compound & symmetry & system & functional & remark & result \\
\hline
NiSi & Pnma & free-standing 1.79 nm thick (100) film, 28 atomic layers, both faces Si-terminated and cut 0.87 Å above the next Ni layer, 300 K, current along [001] & RPBE on rescaled r²SCAN geometries & not checked against measurements & Sharvin conductance per unit width 9.41 G₀/nm; ballistic Landauer conductance per cross-sectional area G/A 0.401 ×10¹⁵ S/m²; ballistic conductance per unit area normalised by its bulk value 0.819; electrical conductivity normalized to the bulk value for the same constant relaxation time 0.383 \\
niobium monoarsenide & I4$_1$md, #109 & suspended (001)-oriented film, 1.18 nm in thickness,, 8 atomic layers, unlike faces with the top one Nb-terminated, with 8.3 F atoms/nm² adsorbed in an ordered layer on the top face, 300 K, current along the less conductive in-plane <100> axis & r²SCAN & not checked against measurements & Sharvin conductance per unit width 3.30 G₀/nm; ballistic Landauer conductance per cross-sectional area G/A 0.217 ×10¹⁵ S/m²; ballistic conductance per unit area normalised by its bulk value 4.30; electrical conductivity normalized to the bulk value for the same constant relaxation time 2.73 \\
ruthenium monoaluminide & Pm$\bar{3}$m, #221 & suspended (110)-oriented film, 1.9 nm in thickness,, 9 atomic layers, with 7.9 O atoms/nm² adsorbed in an ordered layer on the top face, 300 K, current along [001] & r²SCAN & not checked against measurements; magnetic here, unlike the bulk, perhaps spuriously; functionals differ widely on its moments & G$_{ball}$/W (ΔE$_F$ = -0.2 eV) 28.2 G₀/nm; G$_{ball}$/W (ΔE$_F$ = -0.1 eV) 27.4 G₀/nm; G$_{ball}$/W (ΔE$_F$ = +0.1 eV) 25.9 G₀/nm; G$_{ball}$/W (ΔE$_F$ = +0.2 eV) 23.3 G₀/nm \\
iridium & Fm$\bar{3}$m, #225 & suspended (100)-oriented film, 1.73 nm in thickness,, 9 atomic layers, 300 K, current along [001] & RPBE on rescaled r²SCAN geometries & not checked against measurements & Sharvin conductance per unit width 36.7 G₀/nm; ballistic Landauer conductance per cross-sectional area G/A 1.62 ×10¹⁵ S/m²; ballistic conductance per unit area normalised by its bulk value 0.808; electrical conductivity normalized to the bulk value for the same constant relaxation time 0.655 \\
moly disilicide & I4/mmm, #139 & suspended (101)-oriented film, 1.19 nm in thickness,, 12 atomic layers, both faces Si-terminated and cut 0.99 Å above the next Mo layer, 300 K, current along [1-1-1] & PBEsol on rescaled r²SCAN geometries & not checked against measurements & G$_{ball}$/W (ΔE$_F$ = -0.2 eV) 6.49 G₀/nm; G$_{ball}$/W (ΔE$_F$ = -0.1 eV) 6.76 G₀/nm; G$_{ball}$/W (ΔE$_F$ = +0.1 eV) 5.88 G₀/nm; G$_{ball}$/W (ΔE$_F$ = +0.2 eV) 4.71 G₀/nm \\
RhAl & Pm-3m & free-standing 1.12 nm thick (111) film, 13 atomic layers, both faces Al-terminated, 300 K, current along [10-1] & PBEsol on rescaled r²SCAN geometries & not checked against measurements & Sharvin conductance per unit width 8.39 G₀/nm; ballistic Landauer conductance per cross-sectional area G/A 0.583 ×10¹⁵ S/m²; ballistic conductance per unit area normalised by its bulk value 1.38; electrical conductivity normalized to the bulk value for the same constant relaxation time 0.933 \\
Mo$_3$Al & Pm$\bar{3}$n, #223 & suspended (111)-oriented film, 0.46 nm in thickness,, 7 atomic layers, both faces Al-terminated, 300 K, current along [1-21] & PBEsol + non-self-consistent spin-orbit coupling on rescaled r²SCAN geometries & not checked against measurements & Sharvin conductance per unit width 2.57 G₀/nm; ballistic Landauer conductance per cross-sectional area G/A 0.431 ×10¹⁵ S/m²; ballistic conductance per unit area normalised by its bulk value 0.856; electrical conductivity normalized to the bulk value for the same constant relaxation time 0.319 \\
titanium(III) nitride & Fm$\bar{3}$m, #225 & suspended (100)-oriented film, 2.96 nm in thickness,, 14 atomic layers, 300 K, current along [001] & PBEsol on rescaled r²SCAN geometries & not checked against measurements & G$_{ball}$/W (ΔE$_F$ = -0.2 eV) 40.0 G₀/nm; G$_{ball}$/W (ΔE$_F$ = -0.1 eV) 40.7 G₀/nm; G$_{ball}$/W (ΔE$_F$ = +0.1 eV) 43.3 G₀/nm; G$_{ball}$/W (ΔE$_F$ = +0.2 eV) 44.4 G₀/nm \\
Ru & P63/mmc & free-standing 1.07 nm thick (0001) film, 5 atomic layers, with 7.9 N atoms/nm² adsorbed in an ordered layer on the top face, 300 K, current along [1-100] & PBEsol on rescaled r²SCAN geometries & not checked against measurements & Sharvin conductance per unit width 18.9 G₀/nm; ballistic Landauer conductance per cross-sectional area G/A 1.38 ×10¹⁵ S/m²; ballistic conductance per unit area normalised by its bulk value 0.973; electrical conductivity normalized to the bulk value for the same constant relaxation time 0.659; ballistic conductance relative to the clean film along the same crystal direction 0.774 \\
TaAs & I41md & free-standing 0.59 nm thick (001) film, 4 atomic layers, unlike faces with the top one Ta-terminated, 300 K, current along the less conductive in-plane <100> axis & r²SCAN & not checked against measurements; magnetic here, unlike the bulk, perhaps spuriously & Sharvin conductance per unit width 3.25 G₀/nm; ballistic Landauer conductance per cross-sectional area G/A 0.429 ×10¹⁵ S/m²; ballistic conductance per unit area normalised by its bulk value 10.5; electrical conductivity normalized to the bulk value for the same constant relaxation time 6.25; majority-spin ballistic conductance fraction G$_{maj}$/(G$_{maj}$ + G$_{min}$) 60 % \\
cobalt monosilicide & P2$_1$3, #198 & suspended (100)-oriented film, 1.1 nm in thickness,, 20 atomic layers, both faces Co/Si-terminated and cut 0.87 Å above the next Co/Si layer, 300 K, current along the less conductive in-plane <100> axis & PBEsol + non-self-consistent spin-orbit coupling on rescaled r²SCAN geometries & not checked against measurements; functionals differ widely on its moments & Sharvin conductance per unit width 4.70 G₀/nm; ballistic Landauer conductance per cross-sectional area G/A 0.332 ×10¹⁵ S/m²; ballistic conductance per unit area normalised by its bulk value 4.47; electrical conductivity normalized to the bulk value for the same constant relaxation time 3.68 \\
cobalt disilicide & Fm$\bar{3}$m, #225 & suspended (111)-oriented film, 3.99 nm in thickness,, 39 atomic layers, both faces Si-terminated and cut 0.77 Å above the next Co layer, 300 K, current along [1-21] & PBEsol on rescaled r²SCAN geometries & not checked against measurements & Sharvin conductance per unit width 38.7 G₀/nm; ballistic Landauer conductance per cross-sectional area G/A 0.751 ×10¹⁵ S/m²; ballistic conductance per unit area normalised by its bulk value 0.917; electrical conductivity normalized to the bulk value for the same constant relaxation time 0.755 \\